First-principles data

We ran DFT-r2SCAN on the (2 0 1) SnPd6Sb surface (P4/mmm) and found that its work function is 4.74 eV. We ran r2SCAN+rVV10 on the V_S (q = 0) defect in Pb2Li2S3 (R-3m) (S-rich regime) and found that its formation energy is 2.51 eV. When Au8Cu4Y (I4/mmm) is calculated with DFT-r2SCAN, the density is 14.73 g/cm³, the energy above competing phases is -5 meV/atom, the cohesive energy is 3.88 eV/atom and the states at Fermi level is 0.29 per eV per atom. We ran DFT-r2SCAN on the (3 1 -1) Hf4BN2 surface (C2/m) and found that its surface energy is 1.77 J/m². When Nb2Sr3O7 (Cmcm) is calculated with DFT-r2SCAN, the net magnetic moment is 0.00 μB per atom. We ran r2SCAN+U ΔSCF on Y2Si4CN6 (P2_1/c) (site: Y2) and found that its Stokes shift of Ce³⁺ is 0.48 eV. When TaSn4Hg3Ag8Se16 (P1) is calculated with r2SCAN+rVV10, the formation energy is -0.26 eV per atom. When the (3 1 1) MoWV2 surface (F-43m) is calculated with DFT-r2SCAN, the surface energy is 3.39 J/m². When Nb10Ge7 (P-31m) is calculated with DFT-r2SCAN, the shear modulus is 97 GPa and the Young's modulus is 247 GPa. We ran DFT-HSE06 on Ba3OTe2 (Pnma) and found that its calculated band gap is 2.46 eV. When kagome iron monostannide is calculated with DFT-r2SCAN, the surface energy of the lowest termination of the easiest face is 0.40 J/m² and the work function of the lowest termination of the easiest face is 4.54 eV. When UAuGa5 (P4/mmm) is calculated with DFT-r2SCAN, the bulk modulus is 91 GPa. We ran DFT-HSE06 on K2LiTa6O24P3 (P1) and found that its calculated least direct gap is 4.79 eV, its calculated band gap with spin-orbit coupling is 4.70 eV, its density is 5.17 g/cm³ and its energy above competing phases is -8 meV/atom. When Ga2MoTi3 (Cmmm) is calculated with DFT-r2SCAN, the density is 6.73 g/cm³, the energy above competing phases is -28 meV/atom, the cohesive energy is 4.71 eV/atom and the states at Fermi level is 0.29 per eV per atom. When jimboite (manganese orthoborate) is calculated with DFT-HSE06, the calculated band gap is 4.23 eV. We ran DFT-PBEsol on the (1 1 0) CsCl-type PdLi surface and found that its surface energy is 1.17 J/m².